{"compound": "MgAl₂Se₄", "system": "substitutional Ge on the Al site (Ge_Al) in a sheet, 1 out of 8", "method": "DFT-HSE06", "remark": "doubtful: it includes the strain energy of another functional's geometry", "substitution energy [eV]": 2.6}
{"compound": "scheelite-type HfGeO₄", "system": "substitutional Ir on the Hf site (Ir_Hf), 1 out of 10", "method": "BLYP", "remark": "doubtful: it includes the strain energy of another functional's geometry", "substitution energy [eV]": 11.5}
{"compound": "YPdGa₂", "space_group": "Cmcm", "system": "substitutional Cd on the Ga site (Cd_Ga), 1 out of 16", "method": "DFT-HSE06", "substitution energy [eV]": 0.9}
{"compound": "NbW₃Se₆Te₂", "space_group": "Pm", "system": "substitutional Mo on the W site (Mo_W) (site 1 of 3), 1 out of 6", "method": "rMS-RPBEl", "remark": "doubtful: it includes the strain energy of another functional's geometry", "substitution energy [eV]": -0.5}
{"compound": "Ba₃SrNb₂O₉", "space_group": "P-3m1", "system": "substitutional Cs on the Ba site (Cs_Ba) (12-fold site), 1 out of 9", "method": "DFT-r2SCAN", "substitution energy [eV]": 5.1}
{"compound": "ScGa₂AlN₄", "space_group": "Cmmm", "system": "substitutional Ge on the Ga site (Ge_Ga), 1 out of 8", "method": "DFT (LDA)", "remark": "doubtful: it includes the strain energy of another functional's geometry", "substitution energy [eV]": 1.2}
{"compound": "Li3PS4", "space_group": "Pmn21", "system": "I substituting for S (site 2 of 3), 1 in 16", "method": "DFT-HSE06", "substitution energy [eV]": 1.4}
{"compound": "AcAuAsH", "space_group": "P3m1", "system": "substitutional Pb on the Au site (Pb_Au), 1 out of 8", "method": "r2SCAN+rVV10", "remark": "doubtful", "substitution energy [eV]": 2.5}
{"compound": "P₂WO₈", "space_group": "P-1", "system": "substitutional H on the O site (H_O) (site 4 of 6), 1 out of 32", "method": "rVV10", "remark": "doubtful: the cell isn't fully relaxed", "substitution energy [eV]": 4.9}
{"compound": "CaMg₈Pd₄", "space_group": "C2/m", "system": "substitutional Cu on the Pd site (Cu_Pd), 1 out of 8", "method": "PET-MAD-S 1.6 (machine-learned potential)", "substitution energy [eV]": 1.3}
{"compound": "IrSn", "space_group": "P-3m1", "system": "substitutional Li on the Ir site (Li_Ir), 1 out of 18", "method": "r2SCAN+SOC", "remark": "doubtful: it includes the strain energy of another functional's geometry", "substitution energy [eV]": -0.4}
{"compound": "CaCu2O3", "space_group": "Pmmn", "system": "Bi substituting for Ca, 1 in 8", "method": "DFT-r2SCAN", "substitution energy [eV]": 4.6}